Calculated properties

According to DFT-r2SCAN, CaTa<sub>2</sub>O<sub>6</sub> (calcium metatantalate) (space group C2/m) (evaluated at temperature T = 300 K) has an a-axis lattice thermal conductivity of 6.9 W/m·K, a lattice contribution to the b-axis thermal conductivity of 12 W/m·K and a phonon thermal conductivity parallel to c of 4.6 W/m·K.

At the r2SCAN+U level, YVO3 (space group P63cm) (at 300 K) shows an a-axis lattice thermal conductivity of 10 W/m·K, a lattice contribution to the b-axis thermal conductivity of 10 W/m·K and a phonon thermal conductivity parallel to c of 12 W/m·K.

At the DFT-r2SCAN level, Mg<sub>3</sub>N<sub>2</sub> (magnesium nitride) (space group Ia-3) (evaluated at temperature T = 600 K) shows a lattice heat conductivity of 6.9 W/m·K, a monoisotopic lattice thermal conductivity of 7.0 W/m·K, a κ<sub>L</sub> at 100 nm grain size of 5.3 W/m·K, a lattice heat diffusivity of 2.2 mm²/s, a constant-volume volumetric heat capacity ρc_v of 3.12 MJ/(m³ K) and a heat-capacity-weighted anharmonic linewidth (% of frequency) of 2.5.

At the DFT-r2SCAN level, α-potassium holmium double tungstate (evaluated at temperature T = 300 K) shows a lattice heat conductivity of 2.6 W/m·K, a monoisotopic lattice thermal conductivity of 2.6 W/m·K, a κ<sub>L</sub> at 100 nm grain size of 2.1 W/m·K, a lattice heat diffusivity of 1.1 mm²/s, a constant-volume volumetric heat capacity ρc_v of 2.40 MJ/(m³ K) and a heat-capacity-weighted anharmonic linewidth (% of frequency) of 2.0.